Simulation summary

Task: estimate the PBEsol ΔSCF on r²SCAN geometries result for a V_Si-V_N pair in beta-Si3N4 (charge -3, on the N site with 3 Si at 1.73 Å, atom: Si with 3 N at 1.77 to 1.80 Å, 1.5 Å from the defect) (remark: such values missed their lab check; the frozen core may make Si's shifts 10 to 20% too large).
Answer: core-level Si 2p binding-energy shift (relative to the perfect crystal) -1.39 eV

Q: What does r²SCAN ΔSCF give for Y on Hf's site in HfSiO4 (space group I41/amd) (charge -1, atom: Si with 4 O at 1.61 to 1.63 Å, 3.0 Å from the defect) (remark: such values missed their lab check; the frozen core may make Si's shifts 10 to 20% too large)?
A: The core-level Si 2p binding-energy shift (relative to the perfect crystal) is -0.47 eV, the initial-state part of the Si 2p shift (relative to the perfect crystal) is -0.48 eV and the final-state (screening) part of the Si 2p shift (relative to the perfect crystal) is 0.01 eV.